Simulation summary

Hf1 Ni2 Si2 Ti1 in Pmn2₁ was studied in r2SCAN, where its average volume per atom equals 13.7 A^3/atom. Within HSE06, neutral phosphorus on the arsenic site (site 2 of 2) in As2 Ga6 N1 P3 in Pm (24-atom cell, chemical potentials of the pure elements) (remark: doubtful: it includes the strain energy of another functional's geometry) is found to have a defect formation energy of -0.23 eV. Ag substituting for Cu in BaYCuNiO5 in P4mm (1 in 4) was studied in r2SCAN+rVV10 (remark: doubtful: it includes the strain energy of another functional's geometry), where its substitution energy E_sub equals 0.73 eV. Zn substituting for Ga in BaSbGaS4 in P21/m (1 in 4) was studied in PBEsol, where its unit-cell parameter a equals 6.789 angstrom, its b lattice parameter equals 6.542 angstrom, its cell length c equals 8.399 angstrom, its average distance from the dopant site to its 4 nearest neighbors equals 2.296 angstrom and its volumetric strain based on volume per atom equals -1.359 %. A (001) film of MnSi2 (about 15 Å thick) was studied in LDA, where its magnetic moment per atom equals 0.14 μ_B/atom. Within HSE06, Se substituting for N (site 3 of 3) in Y2C3N6 in C2/m (1 in 18) is found to have a computed max. energy gap near E_F of 1.810 eV, a computed HOMO-LUMO energy gap ΔE_HL of 1.810 eV, a net μ_spin per cell of 1 μ_B and a maximum local spin moment of 0.122 μ_B. Within MS1, a sheet of Ni2SeS3 in P-3m1 (2 layers) is found to have a work function of 5.20 eV. Within GAM, Ag1 Cu5 Ni2 in Pmm2 is found to have a density of states within about 0.2 eV of the Fermi energy of 0.486 states/eV per atom.